Calculated properties

BaSrHfTiO6 [F-43m] by DFT-HSE06 (remark: doubtful: it includes the strain energy of another functional's geometry) -> ΔE$_{mix}$ vs. R3m BaSrTi$_{2}$O$_{6}$ and R3m BaSrHf$_{2}$O$_{6}$ 3.573 meV atom⁻¹